Calculated properties

| Crystal | Space group | Method | Density of states N(E) averaged over approximately E_F ± 0.2 eV [states/eV per atom] | Fermi-surface average of v_F [10⁵ m/s] |
|---|---|---|---|---|
| NiCdSn2 | P-3m1 | vdW-DF2 | 0.531 | 6.649 |